We ran r²SCAN+rVV10 on Pt<sub>5</sub>S<sub>3</sub>Se<sub>7</sub> in Cm and found that its density of states within about 0.4 eV of the Fermi level is 0.185 states/eV per atom.

We ran r2SCAN on SnSTe in P3m1 (under uniaxial strain of +3% in the [0001] direction) and found that its density of states within about 0.4 eV of the Fermi level is 0.273 states/eV per atom.

We ran LDA on Ta<sub>2</sub>TiMoS<sub>8</sub> in Pmm2 and found that its density of states within about 0.4 eV of the Fermi level is 0.621 states/eV per atom.

We ran r²SCAN+rVV10 on orthorhombic Mo3ReSe8 in No. 25 (at the lattice parameters of Mo3ReS8) and found that its density of states within about 0.4 eV of the Fermi level is 0.216 states/eV per atom.

When PdNi<sub>6</sub>Cu<sub>2</sub>Sn<sub>3</sub> in P-3m1 (under biaxial strain of -4.5% in the (0001) plane) is calculated with PBEsol, the density of states within about 0.4 eV of the Fermi level is 0.525 states/eV per atom, the energy relative to the unstrained cell is 61.09 meV/atom and the mean in-plane stress, positive in tension is -17.10 GPa.

When SnPb<sub>5</sub>C<sub>4</sub>Ge<sub>2</sub> in P3m1 is calculated with LDA, the density of states within about 0.4 eV of the Fermi level is 0.193 states/eV per atom.

We ran PBE on NbSnSi4Ge6 in C222 (remark: doubtful) and found that its density of states within about 0.4 eV of the Fermi level is 0.312 states/eV per atom.

We ran PBEsol on Li<sub>4</sub>Fe<sub>4</sub>As<sub>3</sub>Bi in P4mm (under uniaxial strain of -0.8% in the [001] direction) and found that its density of states within about 0.4 eV of the Fermi level is 0.664 states/eV per atom, its spin polarisation near the Fermi level is -28.34 % and its largest spin moment on one atom is 0.384 μB.